{"formula": "zircon (ZrSiO4)", "case": "Al-H pair (Al_Si–H_i), charge 0, C1 symmetry, atom: the defect's H, with 1 O and 1 Zr as neighbours", "xc": "r²SCAN", "valence angle ∠(O–H–Zr) [degrees]": 62, "d(H···O) to the closest acceptor that O–H points towards [Å]": 1.95, "oxygen–oxygen distance from the donor to the closest acceptor that its O–H bond points towards [Å]": 2.92, "θ(O-H...O) to the closest acceptor in front of the O-H bond [degrees]": 167}